[DFT-PBEsol] wurtzite beryllia, pair made of a vacant Be site and a Li atom occupying a Be lattice site, in the lowest form on its migration path (remark: the pair may not be bound; a rival form or path lies close; not checked against measurements): lowest eigenvalue of the elastic dipole tensor in charge state -3, with the Fermi level at the VBM (positive for lattice expansion) = 0.8 eV, intermediate principal value of the elastic dipole tensor (positive = expansive) for charge state -3, Fermi level at the VBM = 22.7 eV, largest elastic dipole eigenvalue at charge -3, Fermi energy at the valence-band maximum (positive if the lattice expands) = 23.5 eV
[LAK on r2SCAN geometries] non-crystalline Ga2O3, Ga atom (with a share of the trapped electrons; neighbours O at 1.90, 1.90 and 1.94 Å; H at 2.13 Å; nearest metal Ga at 2.41 Å; 1.68 Å from the defect) at an O vacancy holding one H (charge -1; as H on metal; the missing O was bonded to 3 Ga; nearest metals Ga at 1.7 Å, Ga at 1.7 Å, Ga at 2.0 Å, Ga at 3.3 Å and Ga at 3.3 Å) (remark: such values missed their lab check; a learned potential made the glass; metals trap two of the electrons): ⁷¹Ga quadrupole coupling constant (C_Q) = -24.0 MHz, quadrupole asymmetry parameter η = 0.52